DFT results

- a-GaZnO (Ga:Zn = 1:1), O atom (bonded to 1 Ga and 2 Zn; 3.13 Å from the defect) at interstitial H (charge -1; as H on metal; nearest metals Ga at 1.6 Å, Zn at 2.2 Å, Ga at 2.5 Å, Zn at 2.9 Å and Zn at 3.0 Å): HSE06 on r2SCAN geometries (remark: such values missed their lab check; a learned potential made the glass; usually not the lowest form at this charge) ¹⁷O quadrupolar coupling constant C_Q 4.89 MHz
- elementary step RuF₅* → RuF₄* + F* on RuSi(110) (CsCl structure, Ru/Si termination) precovered with 14.4 Si nm⁻², 0.97 nm² cell: harmonic transition-state theory on rev-vdW-DF2 (remark: this method missed its lab check on clean surfaces' barriers; an adsorbed state may be short-lived; it may split as it lands; no saddle was found on the path; may be too fast, as any rise to the separated fragments isn't counted; further bonds break past the saddle) log10(k1/s⁻¹), forward step, T = 200 °C 13.0, log10(k1/s⁻¹), forward step, T = 300 °C 13.1, log10(k1/s⁻¹), forward step, T = 400 °C 13.1